Calculated properties

Task: estimate the DFT-r2SCAN result for Y₄NS₃ (space group #139).
Answer: states at the Fermi level 0.34 per eV per atom

Task: estimate the r2SCAN+rVV10 result for Ag₄Sb₃Se₈ (space group #166).
Answer: states at the Fermi level 0.61 per eV per atom